{"compound": "amorphous phase of InGaZnO4 (270 K/ps quench)", "system": "hydroxyl's O at an O vacancy holding two H (charge +2)", "method": "r2SCAN", "remark": "such values missed their lab check; a learned potential made the glass; some sites include a lasting rearrangement of the glass", "8-site mean of the magnitude of C_Q = eQV_zz/h for O-17 [MHz]": 5.38, "lowest absolute value of C_Q(¹⁷O) across 8 sites [MHz]": 4.12, "maximum magnitude of the ¹⁷O quadrupolar coupling constant C_Q over 8 sites [MHz]": 6.17, "standard deviation (1σ) of the magnitude of the ¹⁷O quadrupolar coupling constant C_Q over 8 sites [MHz]": 0.75}